We ran r²SCAN+SOC on ordered Hf1.25Zr0.75S (Cm, No. 8) (remark: doubtful: it includes the strain energy of another functional's geometry) and found that its Zr2S–Hf2S mixing energy (P-3m1 endmembers as reference) is 2.974 meV per atom.